DFT results

We ran PBE+D3(BJ) on GaAlAsP (I2₁2₁2₁) (remark: doubtful: it includes the strain energy of another functional's geometry) and found that its excess enthalpy over a mechanical mixture of P-4m2 GaAlP₂ and P-4m2 GaAlAs₂ is 3.507 meV/atom.